First-principles data

Compound, Symmetry, System, Theory, Remark, Result, experiment
RbLi5Bi2, P3m1, -, optB88-vdW, -, Voigt–Reuss–Hill shear modulus 9.13 GPa; modulus of elasticity (Hill average) 23.35 GPa; elastic constant C11 45.89 GPa; elastic constant C12 12.22 GPa; elastic constant C13 3.83 GPa; elastic constant C33 31.30 GPa, -
Cs5AuO2Se, P4/mmm, -, LAK, -, cell volume per atom 39 Å³/atom, -
CdHg3Te4, R3m, -, HSE06 hybrid DFT, -, calculated lowest direct bandgap 0.185 eV, -
MgScAlS4, Imma, -, DFT (PBEsol), -, cell volume per atom 20 Å³/atom, -
Sr2PdCuAs2, P-6m2, -, r2SCAN meta-GGA, doubtful, e-ph resistivity at 300 K (I ∥ ab) 17.98 uOhm cm; dimensionless electron–phonon coupling λ_el-ph 0.278; electron mean free path λ (300 K) 12.46 nm, -
TaRhNiMn, I-4m2, -, MACE-MPA-0 (machine-learned potential), not the ground state, elastic constant C44 105.5 GPa; Poisson's ratio (Voigt–Reuss–Hill average) 0.313; longitudinal sound velocity v_l (polycrystalline) 4.883 km s⁻¹; transverse sound velocity v_t of the polycrystalline aggregate 2.548 km s⁻¹; θ_D from the mean sound velocity 352.4 K, -
Zn2Hg4Se5Te, P3m1, +2% biaxial strain in the (10-10) plane, DFT (PBEsol), -, cell volume per atom 28 Å³/atom, -
BaPdSi2, R-3m, -, DFT (PBEsol), -, softest optical mode frequency at q = 0 (negative if unstable) 97.06 1/cm; e-ph resistivity at 300 K (I ∥ ab) 25.58 uOhm cm; phonon-limited electrical resistivity ρ_c at 300 K 57.47 uOhm cm; dimensionless electron–phonon coupling λ_el-ph 0.424; electron mean free path λ (300 K) 6.684 nm, -
rock-salt barium oxide, -, -0.5% biaxial strain in the (110) plane, HSE06 hybrid DFT, -, calculated lowest direct bandgap 3.283 eV; strain energy E_s 0.539 meV atom⁻¹; half-trace of the in-plane stress tensor (compression negative) -0.794 GPa, "unstrained BaO (NaCl type, Fm-3m): smallest direct gap 3.98 eV (single crystal, 2 K, direct gap at X point)"
HfFe5S6, P-31m, -, rSCAN, "not the ground state; doubtful: the run may have ended in a false, metastable or unconverged electronic or spin state", magnetic moment per atom 1.0 μB per atom, -
Ti5SnIn2O2, I4/mmm, -, PBEsol+DMFT, -, highest long-lived on-site d-electron moment in the paramagnetic (PM) phase 0.321 μB; largest unscreened (instantaneous) d-shell local moment 1.642 μB; quasiparticle mass renormalization 1.367, -
Ta3Nb, Fm-3m, -, r2SCAN meta-GGA, -, electron-phonon resistivity at 300 K 16 uOhm cm, -
Li5Pt, P-62m, -, HSE06 hybrid DFT, -, cell volume per atom 15 Å³/atom, -
Ge3Si2C, I-4m2, -, MVS, -, DOS near E_F (about ±0.2 eV) 0.014 states/eV per atom, -
AgCuCdSnTe4, I-4, -, EV93, -, calculated lowest direct bandgap 0.157 eV, -
CaGaAlSe2S2, P2_1, -1.6% biaxial strain in the (010) plane, HSE06 hybrid DFT, -, calculated lowest direct bandgap 2.272 eV, -
TaNbCo2Ge2, P-4m2, -, HSE06 hybrid DFT, doubtful: it includes the strain energy of another functional's geometry, formation energy referenced to the F-43m phases of NbCoGe and TaCoGe -0.520 meV atom⁻¹, -
HfTaSnSe6, P3m1, -, vdW-DF-cx, -, ΔE_f -0.8 eV per atom, -
Nb2Mo2SSe7, P3m1, -, GFN1-xTB (tight binding), doubtful: it relaxed to a cell whose proportions differ from the given one's by over 8%, DOS near E_F (about ±0.4 eV) 0.574 states/eV per atom, -
V2MoW, Pmmm, -, optB86b-vdW, -, DOS near E_F (about ±0.4 eV) 0.938 states/eV per atom, -
MnCoZn4, P4/mmm, -2% uniaxial strain along [100], r2SCAN meta-GGA, doubtful, softest optical mode frequency at q = 0 (negative if unstable) 71.52 1/cm, -
NbTiSb, P4/nmm, -, DFT-LDA, -, DOS near E_F (about ±0.2 eV) 0.787 states/eV per atom, -
Be2Mg2STe3, P-4m2, -, r2SCAN meta-GGA, -, cell volume per atom 25 Å³/atom, -
3R-MoSe2, R3m, +0.5% uniaxial strain along [1-100], DFT-LDA, -, strain energy E_s 0.266 meV atom⁻¹; uniaxial stress (tension positive) 0.848 GPa, -